Computed values

According to DFT-r2SCAN, BaCdAsF (space group P4/nmm) has an electronic permittivity by r2SCAN of 7.05. At the DFT-r2SCAN level, tetragonal Ga<sub>2</sub>Co<sub>5</sub>Mn (space group I4/mmm, #139) shows a density of 8.74 g/cm³, an energy above competing phases of 28 meV/atom, a cohesive energy of 4.21 eV/atom and a states at Fermi level of 0.27 per eV per atom. At the DFT-r2SCAN level, spinel cadmium indate shows a lattice thermal conductivity along a at 300 K by the Boltzmann equation in r2SCAN of 16.54 W/(m K), a lattice thermal conductivity along b at 300 K by the Boltzmann equation in r2SCAN of 16.54 W/(m K), a lattice thermal conductivity along c at 300 K by the Boltzmann equation in r2SCAN of 16.54 W/(m K), a free path beyond which half of the heat is carried at 300 K by the Boltzmann equation in r2SCAN of 168.5 nm, a mean lattice thermal conductivity with one isotope of each element at 300 K by the Boltzmann equation in r2SCAN of 16.66 W/(m K) and a share of the heat-carrying phonons' scattering that is by four-phonon collisions at 300 K by the Boltzmann equation in r2SCAN of 5.0 %. According to r²SCAN+rVV10, La4Bi2Te (space group I4/mmm) has a density of 7.56 g/cm³, an energy above competing phases of 17 meV/atom, a cohesive energy of 4.80 eV/atom and a states at Fermi level of 0.64 per eV per atom. At the DFT-HSE06 level, cubic MoTi<sub>3</sub>N<sub>4</sub> (space group Pm-3m, #221) shows a magnetic moment of 0.1 μB per atom. At the r²SCAN+rVV10 level, Mg6GaGe2 (space group P-62m) shows a formation energy of -0.2 eV per atom. According to DFT-r2SCAN, monoclinic Hf<sub>2</sub>Sc<sub>3</sub>N<sub>4</sub> (space group C2/m, #12) has a density of 7.90 g/cm³, an energy above competing phases of 51 meV/atom, a cohesive energy of 6.79 eV/atom and a states at Fermi level of 0.29 per eV per atom. At the r²SCAN+U level, monoclinic VSr<sub>2</sub>Cl<sub>6</sub> (space group P2<sub>1</sub>/c, #14) shows a density of 3.19 g/cm³ and an energy above competing phases of 2 meV/atom. According to r²SCAN+rVV10, tetragonal Mo<sub>4</sub>W<sub>2</sub>Ta<sub>3</sub> (space group I4/mmm, #139) has a formation energy of -0.2 eV per atom. According to r²SCAN+rVV10, Bi4Al2S9 (space group P-3c1) has a lattice thermal conductivity along a at 300 K by the Boltzmann equation in r2SCAN of 1.11 W/(m K), a lattice thermal conductivity along b at 300 K by the Boltzmann equation in r2SCAN of 1.11 W/(m K), a lattice thermal conductivity along c at 300 K by the Boltzmann equation in r2SCAN of 1.43 W/(m K), a free path beyond which half of the heat is carried at 300 K by the Boltzmann equation in r2SCAN of 18.2 nm, a mean lattice thermal conductivity with one isotope of each element at 300 K by the Boltzmann equation in r2SCAN of 1.22 W/(m K) and a share of the heat-carrying phonons' scattering that is by four-phonon collisions at 300 K by the Boltzmann equation in r2SCAN of 8.0 %. At the AMSET without the carriers' screening of phonons (r²SCAN's bands fitted to HSE06's, with spin-orbit coupling) level, monoclinic GaLaSe<sub>2</sub> (space group Pm, #6) shows a mobility of holes at 600 K by AMSET of 37 cm²/(V s), a peak power factor with holes at 600 K by AMSET of 12.3 μW/(cm K²), a Seebeck coefficient with 10¹⁹ holes per cm³ at 600 K by AMSET of 307 μV/K, a peak figure of merit with holes at 600 K for an assumed lattice of 0.43, a mobility of holes at 600 K by AMSET along the second-best axis of 35 cm²/(V s) and a rate at which polar phonons scatter holes in the pure crystal at 600 K of 110.6 per ps. According to r²SCAN0, orthorhombic lead aluminate (space group Ama2, #40) has a calculated least direct gap of 6.32 eV, a density of 5.51 g/cm³ and an energy above competing phases of 16 meV/atom. In experiments on PbAl2O4 (P21), the density is 5640 kg/m³. At the r²SCAN+rVV10 level, triclinic Nb<sub>2</sub>SiTe<sub>4</sub> (space group P-1, #2) shows a shear modulus of 28 GPa and a Young's modulus of 68 GPa. According to DFT-PBEsol, hexagonal PdCa<sub>2</sub>Ge<sub>3</sub> (space group P6/mmm, #191) has a resistivity at 300 K of a square wire 8 nm wide of 37.7 μΩ cm. At the TASK level, Au2S3 (space group Fdd2) shows a calculated excess of the least direct gap over the band gap in TASK of 0.19 eV. At the DFT-r2SCAN level, cubic Pt<sub>3</sub>Ho (space group Pm-3m, #221) shows a bulk modulus of 194 GPa. According to DFT-r2SCAN, the (1 1 2) facet of tetragonal Cu<sub>4</sub>SrSi<sub>3</sub> (space group P4/mmm, #123) has a surface energy of 1.0 J/m². At the DFT-r2SCAN level, monoclinic Al<sub>4</sub>W (space group Cm, #8) shows a width of the hyperbolic range of photon energy of 0.00 eV, a chroma C* of 1, a lightness L* of 77.2, a redness a* of 0.00, a yellowness b* of -1 and a least plasma energy over polarisations of 1.34 eV. At the strained cells' levels (r²SCAN, without spin-orbit coupling) level, trigonal In<sub>4</sub>Sb<sub>2</sub>S<sub>9</sub> (space group P-3c1, #165) shows an electrons' deformation potential of 2.7 eV. At the derived from displacements and Berry phases for the dielectric response (r²SCAN+U) level, Sr4V4O11 (space group Cmmm) shows a lowest polar vibration of 85 cm⁻¹. According to DFT-r2SCAN, tetragonal AlGdEuO<sub>4</sub> (space group I4mm, #107) has a largest atomic moment of 6.81 μB, a magnetisation of 0.00 T and a lead of parallel spins over the best other order of -18 meV per magnetic atom. At the r²SCAN+rVV10 level, monoclinic MgP<sub>2</sub> (space group C2/m, #12) shows a formation energy of -0.2 eV per atom. According to r²SCAN+D4, rhombohedral Bi<sub>8</sub>Se<sub>3</sub> (space group R-3m, #166) has a volume of 33 Å³ per atom. According to r²SCAN, from the Fermi surface, Ca3Al2Ge2 (space group Immm) has a mean plasma frequency of 2.61 eV.